According to HSE06 ΔSCF on r2SCAN+rVV10 geometries, an O atom (in a molecule with no bond to the surface; bonded to H and C; accepting an H bond from O, donating an H bond to O) of intact adsorbed MeOH on α-cristobalite SiO2(101) surface with 2.4 OSi(CH3)3 and 2.4 OH groups per nm² (coverage 0.61 per nm²) (remark: not checked against measurements; one of several forms of this termination) has a core-level O 1s binding-energy shift (relative to O bonded to H and C in gaseous MeOH) of -1.30 eV.